Simulation summary

Crystal; Symmetry; System; Theory; Remark; Result
Ta7Mo; #166; -; DFT-PBEsol; -; "N(E) within ~0.2 eV of EF 1.110 states/eV per atom; shear modulus (VRH average) 71.46 GPa; aggregate Young's modulus Y (VRH) 193.1 GPa; elastic stiffness constant C11 309.5 GPa; elastic stiffness constant C12 175.8 GPa; elastic stiffness constant C13 164.1 GPa"
Cu3SbSe4; #215; P incorporated on the Se sublattice (P(Se)), site fraction 1/16; vdW-DF-cx; -; N(E) within ~0.4 eV of EF 0.453 states/eV per atom
KLiCu2Br4; #23; (001) facet, film thickness 8.3 Å; HSE12s; doubtful: it includes the strain energy of another functional's geometry; surface energy 0.1 J m⁻²
ordered HfSe1.75Te0.25; #156; Cl incorporated on the Se sublattice (Cl(Se)) (site 2 of 7), x_Cl = 4.76%; r2SCAN+D3(BJ); -; "cell parameter a 3.757 angstrom; length of lattice vector c 25.11 angstrom; ⟨dNN⟩ (dopant site, 3-fold coordination) 2.678 angstrom; change in average atomic volume -0.628 %"
brownmillerite C2A; -; -; N12; -; calculated bandgap 3.9 eV
LaZn2GaAl; Imm2; -; DFT-PBEsol; -; elastic Debye temperature θD 357.0 K
Ti2Sn2SSe7; #156; -; HSE06+D3(BJ); -; "calculated max. energy gap near EF 0.604 eV; calculated energy of the lowest unoccupied state relative to the highest occupied state 0.604 eV"
Cu2In2SiGeSe8; #5; -; hybrid DFT (HSE06); -; excess enthalpy over a mechanical mixture of I-4 CuInSiSe4 and I-4 CuInGeSe4 0.653 meV atom⁻¹
ScTi7Mo2Al6; #5; -; DFT (r2SCAN); -; calculated bandgap 0.0 eV
Hg3S2Te; #9; (010) facet, film thickness 6.5 Å; HSEsol; -; E_vac − E_VBM 5.8 eV
Zr3NbN3; Cmcm; (001) surface, 6.9 Å film; DFT (r2SCAN); -; "average distance from each atom to its closest neighbor 2.185 angstrom; slab thickness between the outermost nuclei 4.788 angstrom; shortest interatomic distance 2.116 angstrom"
Sc2In2GaN5; #12; (100) facet, film thickness 13.8 Å; DFT-PBEsol; -; workfunction 5.2 eV
MgPd8; I4/mmm; (100) surface, 12.4 Å film; r2SCAN+SOC; doubtful: it includes the strain energy of another functional's geometry; surface energy 1.8 J m⁻²
Ni6In2N; P4/mmm; neutral H interstitial, 36-atom cell, from the pure elements; r2SCAN+rVV10; -; E_f -0.5 eV
ZrPd2O6; #162; (11-20) facet, film thickness 5.1 Å; DFT (r2SCAN); -; E_vac − E_VBM 7.1 eV
TaPd; #129; (110) facet, film thickness 9.3 Å; MGGAC; -; workfunction 4.6 eV
CuAg3Bi2O6; #7; -; BEEF-vdW; -; calculated bandgap 0.6 eV
Sr4RhAg2; #12; (110) facet, film thickness 13.2 Å; DFT-PBEsol; -; workfunction 2.6 eV
La4PdAg3; #123; (110) facet, film thickness 5.3 Å; r2SCAN+rVV10; -; N(E) within ~0.2 eV of EF 1.244 states/eV per atom
Rb2PdBr3I; Amm2; -; hybrid DFT (HSE06); -; calculated bandgap 2.4 eV
orthorhombic lanthanum disulphide; -; O incorporated on the S sublattice (O(S)) (site 2 of 3), site fraction 1/32; r2SCAN+D3(BJ)-ATM; -; ΔE_sub -0.6 eV
ZrGaAl2; #139; -; DFT-PBEsol; -; N(E) within ~0.4 eV of EF 0.329 states/eV per atom
CuIrS2; -; (11-20)-oriented slab, ca. 14 Å thick, in the ordered crystal's own setting; hybrid DFT (HSE06); -; E_vac − E_VBM 5.7 eV
Sc3Ru3BP2; #189; (10-10) facet, film thickness 5.6 Å; SevenNet-0 (machine-learned potential); -; surface energy 1.7 J m⁻²
CoAg3Cu2; #156; -; PET-OMat-S (machine-learned potential); without LO-TO splitting; ω_max(Γ) 237 cm^-1
Sc3Te2Se2; C2/m; (110) surface, 3.7 Å film; DFT (r2SCAN); -; calculated bandgap 0.0 eV
ScAgSe2; #19; (001) facet, film thickness 6.5 Å; DFT-PBEsol; -; CBM depth below vacuum 4.4 eV
scheelite-type calcium wolframate; -; -; hybrid DFT (HSE06); -; calculated smallest valence-to-conduction band gap at the same k-point 5.594 eV
Ag2HgSiS3Se; #8; Fe incorporated on the Si sublattice (Fe(Si)), site fraction 1/4; DFT (r2SCAN); doubtful: the moment doesn't fit the electron count, so bands are partly filled on this k-mesh; "calculated max. energy gap near EF 0.352 eV; calculated energy of the lowest unoccupied state relative to the highest occupied state 0.000 eV"
ordered CoGa0.5Al0.5; #225; (110) facet, film thickness 6.0 Å; hybrid DFT (HSE06); doubtful: the cells may be in different spin or electronic states, so their differences needn't come from the stated change; workfunction 4.7 eV
CoPtNiSi6; #156; neutral missing Pt atom (v(Pt)), 36-atom supercell; LAK; -; N(E) within ~0.4 eV of EF 0.206 states/eV per atom
NaScAs2O7; C2; -; DFT-PBEsol; -; "calculated max. energy gap near EF 3.760 eV; calculated energy of the lowest unoccupied state relative to the highest occupied state 3.760 eV"